Simulation summary

Crystal	Symmetry	Case	Method	Remark	Highest phonon wavenumber at q = 0 (without LO–TO splitting) [cm^-1]
CdZnTe2	P3m1	+1.5% biaxial strain in the (0001) plane	PET-OMAD-S (machine-learned potential)	without LO-TO splitting	172